DFT results

formula & symmetry & case & functional & result \\
\hline
half-Heusler TaCoSn(110) & F$\bar{4}$3m & slab thickness = 4.2 Å & PBEsol+DMFT & largest persistent d-electron local moment in the paramagnet 0.107 μ_B; largest instantaneous d-electron local moment 1.417 μ_B; quasiparticle mass enhancement factor m*/m$_b$ 1.102 \\
antiperovskite Mn$_4$N & Pm$\bar{3}$m & - & PBEsol+DMFT & largest persistent d-electron local moment in the paramagnet 3.868 μ_B; largest instantaneous d-electron local moment 3.957 μ_B \\
La$_3$Pt$_2$Pd$_2$Ge$_4$ & Immm & neutral lanthanum vacancy (VLa) (14-fold site), supercell of 33 atoms & PBEsol+DMFT & largest persistent d-electron local moment in the paramagnet 0.019 μ_B; largest instantaneous d-electron local moment 0.749 μ_B \\
CaMnRuGe$_2$(100) & I$\bar{4}$m2 & slab thickness = 4.0 Å & PBEsol+DMFT & largest persistent d-electron local moment in the paramagnet 3.592 μ_B; largest instantaneous d-electron local moment 3.724 μ_B \\
L12 FePd3 & Pm-3m & Ca substituting for Pd, 1 in 24 & PBEsol+DMFT & largest persistent d-electron local moment in the paramagnet 3.009 μ_B; largest instantaneous d-electron local moment 3.110 μ_B \\
BaNiAuP & P4/nmm & - & PBEsol+DMFT & largest persistent d-electron local moment in the paramagnet 0.081 μ_B; largest instantaneous d-electron local moment 0.992 μ_B; quasiparticle mass enhancement factor m*/m$_b$ 1.159 \\
Fe6Co & I4/mmm & (110) surface, 5.9 Å film & PBEsol+DMFT & largest persistent d-electron local moment in the paramagnet 2.502 μ_B; largest instantaneous d-electron local moment 2.734 μ_B \\
CaNiPN & - & (100) surface slab, roughly 7 angstroms thick, using the ordered phase's crystallographic axes, outermost calcium atoms replaced by barium & PBEsol+DMFT & largest persistent d-electron local moment in the paramagnet 0.015 μ_B; largest instantaneous d-electron local moment 0.762 μ_B; quasiparticle mass enhancement factor m*/m$_b$ 1.024 \\
TaNb$_2$Al(110) & P4/mmm & slab thickness = 4.8 Å & PBEsol+DMFT & largest persistent d-electron local moment in the paramagnet 0.167 μ_B; largest instantaneous d-electron local moment 1.765 μ_B; quasiparticle mass enhancement factor m*/m$_b$ 1.078 \\
FeNiGa$_2$ & P4/mmm & zinc at the iron position (ZnFe), site fraction 1/8 & PBEsol+DMFT & largest persistent d-electron local moment in the paramagnet 0.861 μ_B; largest instantaneous d-electron local moment 1.908 μ_B \\
V$_4$Au$_2$CN(10$\bar{1}$0) & P$\bar{3}$m1 & slab thickness = 5.0 Å & PBEsol+DMFT & largest persistent d-electron local moment in the paramagnet 1.585 μ_B; largest instantaneous d-electron local moment 2.372 μ_B; quasiparticle mass enhancement factor m*/m$_b$ 2.003 \\
ordered Mo$_{0.5}$W$_{0.5}$B$_2$ & Cm & - & PBEsol+DMFT & largest persistent d-electron local moment in the paramagnet 0.073 μ_B; largest instantaneous d-electron local moment 1.722 μ_B; quasiparticle mass enhancement factor m*/m$_b$ 1.041 \\